Simulation summary

Within r²SCAN+rVV10, CsRbAg<sub>2</sub>PdTe<sub>3</sub> (space group P2<sub>1</sub>/m) is found to have a G-modulus of 12 GPa and a Young's modulus of 32 GPa. Within r2SCAN meta-GGA, a neutral O vacancy defect in HgZr(BO<sub>3</sub>)<sub>2</sub> (space group R-3) (at the O-rich extreme) is found to have an E<sub>form</sub> of 4.47 eV. CsDySe<sub>2</sub> (space group R-3m) was studied in the study of doping limits (r²SCAN+rVV10, against HSE06's band edges), where its p-type pinning energy relative to the VBM equals -0.54 eV, its E<sub>C</sub> − E<sub>F</sub> at the n-type doping limit equals -1.08 eV and its higher of the two doping limits, each measured into the gap from its band edge equals -0.54 eV. HfPt6Sn (space group P4/mmm) was studied in r2SCAN meta-GGA (remark: −1.01 eV on another face), where its DFT-r2SCAN OH adsorption energy equals 0.05 eV. Within the study of a defect (r²SCAN+rVV10, against HSE06's band edges), an interstitial H atom in β-indium monoselenide (space group P6<sub>3</sub>/mmc) is found to have a ΔE<sub>f</sub> of the defect at midgap under optimal growth conditions for its formation of 1.77 eV. Within r²SCAN+U, Ni<sub>19</sub>FeO<sub>20</sub> (space group C2/c) is found to have a largest atom-resolved magnetic moment of 3.40 μ_B, a spontaneous magnetization of 0.06 T and a magnetic energy difference ΔE = E<sub>other</sub> − E<sub>FM</sub> (lowest-energy other order) of -106 meV per magnetic atom. indium niobate (space group P2/c) was studied in r2SCAN meta-GGA, where its G-modulus equals 68 GPa and its Young's modulus equals 181 GPa. Within r2SCAN meta-GGA, LiMg9Zr10N20 (space group I-4) is found to have a K<sub>0</sub> of 192 GPa.